| crystal | space group | case | lab value | theory | remark | E_vac − E_CBM [eV] |
|---|---|---|---|---|---|---|
| HfS2Br2 | - | 2D sheet | - | sX-LDA | - | 4.5 |
| AlSb(100) | P42/mnm | film 7.5 angstroms in thickness | AlSb (zincblende, F-43m): electron affinity = 3.6 eV (300 K) | HSE06 hybrid DFT | - | 4.5 |
| CoCuO3(11-20) | R-3 | film 7.2 angstroms in thickness | - | HSE06 hybrid DFT | doubtful | 6.0 |
| ordered Li2S0.5Se0.5(101) | P4/mmm | film 16.7 angstroms in thickness | - | vdW-DF2 | - | 1.9 |
| Ga3Al3Sb2PAs3 | Cm | (010) surface, 12.3 Å film | - | HLE16 | - | 4.6 |
| ordered ZrSe1.5Te0.5 | - | 2D sheet | - | r²SCAN+rVV10 | - | 5.0 |
| MgHf2O5(001) | Cmcm | film 5.2 angstroms in thickness | - | r2SCAN meta-GGA | - | 1.9 |
| NaSrAs(110) | F-43m | film 12.6 angstroms in thickness | - | HSE06 hybrid DFT | - | 2.5 |
| LaMnSbO6(11-20) | P312 | film 5.1 angstroms in thickness | - | TASK | - | 5.1 |
| InAl4As3Sb2(100) | C2 | film 18.8 angstroms in thickness | - | HSE06 hybrid DFT | - | 4.2 |
| HgZn4S4Se(100) | Imm2 | film 3.9 angstroms in thickness | - | GGA-PBEsol | - | 3.7 |
| RhAsTe | - | (001) film, about 12 Å thick, with P for the outermost As | - | WC | - | 4.8 |
| HgPH3 | P21/m | 2D sheet, number of layers: 3 | - | TASK | - | 1.9 |
| BaSe2S | P-421m | (100) surface, 3.5 Å film | - | PBEsol+D3(BJ) | - | 3.5 |
| HfZrSn2S8 | I-4m2 | (100) surface, 12.5 Å film | - | r²SCAN+D3(BJ)-ATM | - | 5.4 |
| NiGaO3 | - | (001) film, about 9 Å thick ({0001} on the underlying hexagonal axes), with Al for the outermost Ga | - | GGA-PBEsol | - | 5.7 |
| Sb4S2SeTe3 | Cm | 2D sheet, 1L | - | r²SCAN+D3(BJ) | doubtful | 4.9 |
| ScZrTaO6(100) | P42nm | film 4.8 angstroms in thickness | - | TM | - | 3.7 |
| Cd3Zn2SSe4(11-20) | R3m | film 6.2 angstroms in thickness | - | GGA-PBEsol | - | 4.0 |
| ordered PtSe1.8Te0.2 | Cm | 2D sheet, 1L | - | HSE06+D3(BJ) | doubtful | 4.3 |
| GeO | - | Ge-site Al in a sheet, 6.25% Al-doped | - | HISS | doubtful | 2.8 |
| SrSn2As2(11-20) | R-3m | film 8.4 angstroms in thickness | - | MGGAC | - | 3.6 |
| ordered Ba0.5Ca1.5Ge(110) | Pmc21 | film 13.0 angstroms in thickness | - | optPBE-vdW | - | 2.5 |
| As2O3 | P21 | 2D sheet, 1L | - | HSE06+D3 | - | 1.8 |